At the GGA-PBEsol level, LaCoAl4 (Pmma) (-2.4% uniaxial strain along [001], other dimensions held) shows a mean nearest-neighbor separation of 2.517 angstrom, a shortest Co nearest-neighbour distance of 2.281 angstrom and a d_max from Co to its first coordination shell of 2.552 angstrom.

At the GGA-PBE level, MgZnO2 (P3m1) (+3.6% biaxial strain in the (0001) plane, other dimensions held) shows a mean nearest-neighbor separation of 2.044 angstrom, a shortest Zn nearest-neighbour distance of 2.042 angstrom and a d_max from Zn to its first coordination shell of 2.059 angstrom.

According to DFT-LDA, Pt2CuAl (P4/mmm) (+3% uniaxial strain along [110], other dimensions held) has a mean nearest-neighbor separation of 2.636 angstrom, a shortest Al nearest-neighbour distance of 2.636 angstrom and a d_max from Al to its first coordination shell of 2.848 angstrom.

At the r2SCAN meta-GGA level, CsCdBr3 (Pm-3m) (on the lattice of CsPbBr3) shows a mean nearest-neighbor separation of 3.213 angstrom and a mean distance d_avg of the 6 nearest atoms from the Cd site of 2.967 angstrom.

At the GGA-PBE level, CoPtCu (P3m1) (+4.5% biaxial strain in the (0001) plane, other dimensions held) shows a mean nearest-neighbor separation of 2.614 angstrom, a shortest Co nearest-neighbour distance of 2.590 angstrom and a d_max from Co to its first coordination shell of 2.796 angstrom.

According to r²SCAN+D3(BJ), NbTiS4 (P-6m2) (+3.38% shear strain between [11-20] and [1-100]) has a mean nearest-neighbor separation of 2.442 angstrom, a shortest Ti nearest-neighbour distance of 2.421 angstrom and a d_max from Ti to its first coordination shell of 2.448 angstrom.

At the r2SCAN meta-GGA level, Ta2ZrMoC2 (P3m1) (on the lattice of Ta2VMoC2) shows a mean nearest-neighbor separation of 2.136 angstrom and a mean distance d_avg of the 3 nearest atoms from the Zr site of 2.217 angstrom.

At the GGA-PBE level, C49 TiSi2 (Cmcm) (-3% uniaxial strain along [010], other dimensions held) shows a mean nearest-neighbor separation of 2.501 angstrom, a shortest Ti nearest-neighbour distance of 2.579 angstrom and a d_max from Ti to its first coordination shell of 2.780 angstrom.

According to GGA-PBE, MgCdS2 (R-3m) (-2.4% uniaxial strain along [11-20], other dimensions held) has a mean nearest-neighbor separation of 2.628 angstrom, a shortest Cd nearest-neighbour distance of 2.707 angstrom and a d_max from Cd to its first coordination shell of 2.734 angstrom.

At the PBE+D3(BJ) level, TaWS4 (P-6m2) (+3% biaxial strain in the (0001) plane, other dimensions held) shows a mean nearest-neighbor separation of 2.460 angstrom, a shortest Ta nearest-neighbour distance of 2.473 angstrom and a d_max from Ta to its first coordination shell of 2.473 angstrom.

At the rev-vdW-DF2 level, ScInH2F2 (R3m) (on the lattice of ScAuH2F2) shows a mean nearest-neighbor separation of 2.002 angstrom and a mean distance d_avg of the 3 nearest atoms from the In site of 2.123 angstrom.

At the GGA-PBE level, Co4HfZrSi4 (C2/m) (+1.8% shear strain between [001] and [010]) shows a mean nearest-neighbor separation of 2.362 angstrom, a shortest Hf nearest-neighbour distance of 2.867 angstrom and a d_max from Hf to its first coordination shell of 3.051 angstrom.

At the GGA-PBEsol level, ScCu2InO4 (P2/m) (-4.5% uniaxial strain along [100], other dimensions held) shows a mean nearest-neighbor separation of 1.882 angstrom, a shortest O nearest-neighbour distance of 1.800 angstrom and a d_max from O to its first coordination shell of 1.809 angstrom.

At the GGA-PBEsol level, Sr2SnS4 (Ama2) (+2.4% biaxial strain in the (010) plane, other dimensions held) shows a mean nearest-neighbor separation of 2.565 angstrom, a shortest S nearest-neighbour distance of 2.410 angstrom and a d_max from S to its first coordination shell of 2.433 angstrom.

At the r2SCAN meta-GGA level, CoNi3Si2 (Pmc21) (+4.5% shear strain between [100] and [010]) shows a mean nearest-neighbor separation of 2.270 angstrom, a shortest Co nearest-neighbour distance of 2.290 angstrom and a d_max from Co to its first coordination shell of 2.741 angstrom.

According to GGA-PBE, Ti2GaAl (P4/mmm) (+2.25% biaxial strain in the (001) plane, other dimensions held) has a mean nearest-neighbor separation of 2.851 angstrom, a shortest Ti nearest-neighbour distance of 2.839 angstrom and a d_max from Ti to its first coordination shell of 2.890 angstrom.